RbCl5 (Cm) by r2SCAN+rVV10 -> electron mass (along [101]) 0.55 m_e, electron mass (along b) 11 m_e